Calculated properties

monoclinic RbAuSeS₂ (C2/c) by r2SCAN+D4 => E_f -0.57 eV/atom
Ti3Pd3Ge2Si (P-62m) by r2SCAN-L => E_f -0.66 eV/atom
monoclinic Ag₂PbBr₄ (C2/m) by WC (remark: doubtful: it includes the strain energy of another functional's geometry) => E_f -0.62 eV/atom
trigonal TaNbVN₃ (P3m1) by PET-OMAD-S (machine-learned potential) => E_f -1.33 eV/atom
orthorhombic SrPt₂In₃ (Cmcm) by PET-MAD-S 1.6 (machine-learned potential) => E_f -0.67 eV/atom
RbScS2 (R-3m) by DFT-LDA => E_f -1.91 eV/atom
monoclinic Ta₂PtPd₄ (C2/m) by DFT-LDA (remark: doubtful: it includes the strain energy of another functional's geometry) => E_f -0.53 eV/atom
CaPtGe (Imm2) by HSE06 hybrid DFT (remark: doubtful: it includes the strain energy of another functional's geometry) => E_f -0.97 eV/atom
orthorhombic silicon disulfide (SiS₂) (Pna2₁) by PET-OMAD-S (machine-learned potential) => E_f -0.64 eV/atom [measured: SiS2 (Ibam): formation enthalpy -250.6 kJ/mol (298 K)]
Li2InSbSe4 (I-4m2) by BEEF-vdW (remark: doubtful: it includes the strain energy of another functional's geometry) => E_f -0.69 eV/atom
orthorhombic Ti₅Ni₄Pd₂Al (Imm2) by OFR2 (remark: doubtful: it includes the strain energy of another functional's geometry) => E_f -0.47 eV/atom
rhombohedral Sc₄IrCu₂Al (R-3m) by HSE06 hybrid DFT (remark: doubtful: it includes the strain energy of another functional's geometry) => E_f -0.62 eV/atom